Calculated properties

The recoil ejection of S from the surface of initially clean Cu(111) with 13.7 S atoms added per nm² (0.66 nm² slab at 0 K, outermost S with 4 bonds to substrate Cu, launched at 7.492 eV along the outward normal, single run) was studied in r2SCAN molecular dynamics, where its S kinetic energy perpendicular to the surface at 127.1 fs equals 0.24 eV.